First-principles data

Formula	Symmetry	System	Theory	Remark	me* [m_0]
Cd2HgF6	Immm	+2% isotropic strain within the (100) plane	LDA	-	0.34
HfGeO4	P4/nbm	-	SCAN	doubtful	0.75